First-principles data

Crystal; Symmetry; Functional; Result
Na3PO4; Pmn2_1; r2SCAN; ion-clamped dielectric constant 2.18
Cs2K4WO6; P-3m1; r2SCAN; magnetization M 0.00 μB per atom